rev-vdW-DF2 run on OH-terminated amorphous Al₂O₃ (7.2 OH nm⁻²), band of the symmetric Al-O stretch of OH bonded to two Al (one mode per cell), cell area 1.1 nm² (remark: one small patch, and a learned potential made the glass) finished: mean length of the stretching bonds = 1.852 Å
DFT-PBEsol run on polar orthorhombic (Pca21) ZrO2 with uncompensated vacancies on 3.12% of the O sites, (001) film at 0% biaxial strain, Zr32O62 cell, lowest unconstrained path found for polarization reversal in 32 formula units (remark: not checked against measurements; a path that begins at a vacancy wasn't tried) finished: switching barrier = 32.7 meV per formula unit
RPBE on r²SCAN geometries run on TaTiN₂ in #141, Sbᵢ migration, atomically ordered alloy (remark: not checked against measurements) finished: migration barrier (along [100]) = 2.04 eV, migration barrier (in all three dimensions) = 2.11 eV, solution energy at the highest saddle (against bulk Sb) = 13.96 eV, energy of the true interstitial above the lowest form, where it takes a host atom's site = 1.51 eV, migration barrier as a true interstitial, never resting on a host atom's site = 1.51 eV
r²SCAN+rVV10 run on non-crystalline SrTiO₃, reaction Sr-O + NH3 → Sr-NH2 + H-O of one molecule with one Sr-O bond, typical site, 2.5 Å Sr–O bond between the attacked Sr (bonded to 8 O) and the leaving O (bonded to 1 Ti and 3 Sr, at 94°, 106° and 114° to the bond), product side (remark: a learned potential made the glass; other bonds change too) finished: Bader charge of the attacked Sr = 1.60 e, Bader charge of the leaving O = -1.32 e, Bader charge of the molecule's N = -1.45 e, Bader charge of the transferred H = 0.60 e
DFT (r2SCAN) run on amorphous Ga-Zn oxide (Ga:Zn = 2:1), Zn atom (bonded to 4 O; 2.52 Å from the defect) at interstitial H (charge -1; as a hydroxyl; nearest metals Ga at 2.5 Å, Zn at 2.5 Å, Ga at 2.5 Å, Ga at 2.7 Å and Ga at 2.8 Å) (remark: not checked against measurements; a learned potential made the glass; metals trap two of the electrons; without the cell's charged background, about 0.2 eV higher per unit of positive charge; with the core hole its sign may differ) finished: initial-state Zn 1s binding-energy shift (relative to its element's mean in the defect-free film) = 0.45 eV, initial-state Zn 1s binding-energy shift (relative to the same atom without the defect) = 0.00 eV
HISS run on Al on Si's site near the interface of SiO2 on the polar faces of Al0.25Ga0.75N, 5.7 Å into the amorphous SiO2 from interface 2, the N face, (000-1), of Al0.25Ga0.75N against SiO2, at a site bonded to 4 O, Fermi level at the VBM of Al0.25Ga0.75N, against fcc Al and Si (remark: one site in one model; a hybrid's energy for a metal is a doubtful reference; not checked against measurements) finished: formation energy (charge +1) = 1.72 eV, formation energy (charge 0) = 2.68 eV, formation energy (charge -1) = 3.63 eV
DD-r²SCAN run on alpha-quartz silica, F_O-V_O complex, overall spin moment 0 μB when the defect charge is +3, 1 μB when it is +2, metastable arrangement when it is +2 (remark: one charge is never the lowest (negative U); the pair isn't bound at some charges; an unsure charge correction; such values missed their lab check) finished: vertical photoionization energy (electron release from charge +2) = 8.18 eV, vertical emission energy if radiative (hole capture at charge +2) = 2.40 eV
transition-state theory on RPBE//r²SCAN+rVV10 run on clean AlN(10-10), reaction SiH4(g) → SiH3* + H* (dissociative adsorption; SiH3 goes to the Al atom and H to the N atom) at two top atoms that face each other across a trough (bare Al and bare N), 1.23 nm² cell (remark: r2SCAN+rVV10 missed its lab check on barriers) finished: log10 of the rate of crossing the barrier in s⁻¹ (from the gas at 1 Torr, per free site, 1100 °C) = 1.5, log10 of the rate of crossing the barrier in s⁻¹ (from the gas at 1 Torr, per free site, 1350 °C) = 1.9, log10 of the rate of crossing the barrier in s⁻¹ (from the gas at 1 Torr, per free site, 1600 °C) = 2.2
DFT (r2SCAN) run on N on O's site near the interface of amorphous HfO2 on amorphous InGaZn4O7, 0.2 Å into the amorphous InGaZn4O7 from interface 2, at a site bonded to 2 Hf + 1 Zn (remark: one site in one model; the glass itself may hold the carrier; includes a wider rearrangement of the stack; not converged with the cell's size; the same calculation in HSE06 missed its lab check) finished: transition level above valence band of amorphous InGaZn4O7 (+5/+4) = 0.35 eV, transition level above valence band of amorphous InGaZn4O7 (+4/+3) = 0.99 eV
DD-PBE0 on HSE06 geometries run on monoclinic hafnium oxide, Nb_Hf-Si_Hf complex, charge 0, spin 1/2, about C1 symmetry, nucleus: Nb with 7 O at 2.01 to 2.27 Å, part of the defect and with the most spin finished: net spin on the atom (in its Voronoi cell) = 0.761 electrons
DFT (r2SCAN) run on near-interfacial B_Si defect with H incorporated in SiO₂-on-Si(001), 7.8 Å from interface 1 on the Si side (remark: one site in one model; one charge is only metastable; the same calculation in HSE06 missed its lab check) finished: transition level above valence band of Si (0/-1) = 1.02 eV
DFT (r2SCAN) run on non-crystalline In–Ga–Zn oxide with [In]:[Ga]:[Zn] = 2:1:3, O atom (bonded to 2 In and 1 Zn at 1.88 to 2.09 Å), pristine, quenched model 7 (remark: such values missed their lab check; a learned potential made the glass) finished: quadrupole coupling C_Q of ¹⁷O = 4.35 MHz, field-gradient asymmetry η = 0.61